First-principles data

dissociation of adsorbed OSiO into adsorbed SiO and an adsorbed O atom on Si-terminated IrSi(011) (axes b < a < c)
functional: harmonic transition-state theory on optB88-vdW//rev-vdW-DF2
remark: the same calculation in rev-vdW-DF2 missed its lab check on barriers
log10(kf/s⁻¹) at 200 °C: 0.1
log10(kf/s⁻¹) at 300 °C: 2.5
log10(kf/s⁻¹) at 400 °C: 4.1
log10 of the backward rate constant in site⁻¹ s⁻¹ at 300 °C and unit coverages: 12.5

decomposition of adsorbed Al(C2H5)Cl2 to adsorbed AlCl2 and adsorbed C2H5 on Al/Ni-terminated NiAl(110)
functional: harmonic transition-state theory on rev-vdW-DF2
remark: this method missed its lab check on barriers
log10(kf/s⁻¹) at 200 °C: 5.1
log10(kf/s⁻¹) at 300 °C: 6.4
log10(kf/s⁻¹) at 400 °C: 7.3
log10 of the backward rate constant in site⁻¹ s⁻¹ at 300 °C and unit coverages: 10.2
log10 of the reactive uptake coefficient per gas-surface collision at T = 300 °C: 0.0

the reaction SiH2OCH(CH3)2* → CH3CH(CH3)O* + SiH2* on Si-terminated C54-TiSi2(111)
functional: harmonic transition-state theory on optB88-vdW//rev-vdW-DF2
remark: the same calculation in rev-vdW-DF2 missed its lab check on barriers
log10(kf/s⁻¹) at 200 °C: 9.6
log10(kf/s⁻¹) at 300 °C: 10.2
log10(kf/s⁻¹) at 400 °C: 10.7
log10 of the backward rate constant in site⁻¹ s⁻¹ at 300 °C and unit coverages: 11.5

the reaction cyclo[C(C(C)(CH2))CHCHCCHCH]* + O* → cyclo[C(C(C)(CH))CHCHCCHCH]* + OH* on Ru(10-11)
functional: harmonic transition-state theory on RPBE//rev-vdW-DF2
log10(kf/s⁻¹) at 200 °C, per site at unit coverages: -3.9
log10(kf/s⁻¹) at 300 °C, per site at unit coverages: -0.8
log10(kf/s⁻¹) at 400 °C, per site at unit coverages: 1.4
log10 of the backward rate constant in site⁻¹ s⁻¹ at 300 °C and unit coverages: 4.2

the reaction Ni(CH2CHCH2)(CH2CHCH)* → Ni(CH2CHCH2)* + CH2CHCH* on Ni(111)
functional: harmonic transition-state theory on RPBE//rev-vdW-DF2
remark: the saddle has no imaginary mode on a rigid slab
log10(kf/s⁻¹) at 200 °C: 4.6
log10(kf/s⁻¹) at 300 °C: 5.9
log10(kf/s⁻¹) at 400 °C: 6.8
log10 of the backward rate constant in site⁻¹ s⁻¹ at 300 °C and unit coverages: 6.6

reaction NH3* + Br* → NH2* + HBr* on Si-terminated ZrSi2(021) (axes c < a < b)
functional: harmonic transition-state theory on r²SCAN+rVV10//rev-vdW-DF2
remark: the same calculation in rev-vdW-DF2 missed its lab check on barriers
log10(kf/s⁻¹) at 200 °C, per site at unit coverages: -0.4
log10(kf/s⁻¹) at 300 °C, per site at unit coverages: 1.9
log10(kf/s⁻¹) at 400 °C, per site at unit coverages: 3.5
log10 of the backward rate constant in site⁻¹ s⁻¹ at 300 °C and unit coverages: 9.4

conversion of Ta(NH2)F5* + H* to Ta(NH2)F4* + HF* on the N termination of ε-TaN(10-11)
functional: harmonic transition-state theory on optB88-vdW//rev-vdW-DF2
remark: the same calculation in rev-vdW-DF2 missed its lab check on barriers; a bond is so stretched that an adsorbate may be little more than its pieces; freeing the products takes more than this barrier; the barrier may be far too high, as the path may not begin at the reactant's lowest pose; the path may not begin at the reactant's pose; only an estimate, as no saddle converged; a reactant or product has no intact minimum
log10(kf/s⁻¹) at 200 °C, per site at unit coverages: -3.2
log10(kf/s⁻¹) at 300 °C, per site at unit coverages: -0.4
log10(kf/s⁻¹) at 400 °C, per site at unit coverages: 1.6

the reaction CH2NH2* → CHNH2* + H* on Co(0001)
functional: harmonic transition-state theory on RPBE//rev-vdW-DF2
log10(kf/s⁻¹) at 200 °C: 7.1
log10(kf/s⁻¹) at 300 °C: 8.1
log10(kf/s⁻¹) at 400 °C: 8.8
log10 of the backward rate constant in site⁻¹ s⁻¹ at 300 °C and unit coverages: 8.1

scission of chemisorbed SiO into O and Si adatoms on Si-terminated CoSi2(111)
functional: harmonic transition-state theory on RPBE//rev-vdW-DF2
log10(kf/s⁻¹) at 200 °C: 1.9
log10(kf/s⁻¹) at 300 °C: 3.8
log10(kf/s⁻¹) at 400 °C: 5.2
log10 of the backward rate constant in site⁻¹ s⁻¹ at 300 °C and unit coverages: 8.6
log10 of the reactive uptake coefficient per gas-surface collision at T = 300 °C: 0.0

CH3OH_ads → CH3_ads + OH_ads step on the Ru/Si-terminated surface of CsCl-type RuSi(110)
functional: harmonic transition-state theory on r²SCAN+rVV10//rev-vdW-DF2
remark: the same calculation in rev-vdW-DF2 missed its lab check on barriers
log10(kf/s⁻¹) at 200 °C: -0.5
log10(kf/s⁻¹) at 300 °C: 2.1
log10(kf/s⁻¹) at 400 °C: 4.0
log10 of the backward rate constant in site⁻¹ s⁻¹ at 300 °C and unit coverages: -2.0
log10 of the reactive uptake coefficient per gas-surface collision at T = 300 °C: -8.2

TiH* → Ti* + H* step on the mixed N–Ti-terminated TiN(100) slab
functional: harmonic transition-state theory on rev-vdW-DF2
remark: this method missed its lab check on barriers
log10(kf/s⁻¹) at 200 °C: 1.0
log10(kf/s⁻¹) at 300 °C: 3.0
log10(kf/s⁻¹) at 400 °C: 4.5
log10 of the backward rate constant in site⁻¹ s⁻¹ at 300 °C and unit coverages: 10.7

the reaction HI* + O* → OH* + I* on Al-terminated Al3Ti(110)
functional: harmonic transition-state theory on optB88-vdW//rev-vdW-DF2
remark: the same calculation in rev-vdW-DF2 missed its lab check on barriers
log10(kf/s⁻¹) at 200 °C, per site at unit coverages: 12.9
log10(kf/s⁻¹) at 300 °C, per site at unit coverages: 12.8
log10(kf/s⁻¹) at 400 °C, per site at unit coverages: 12.8
log10 of the backward rate constant in site⁻¹ s⁻¹ at 300 °C and unit coverages: 8.8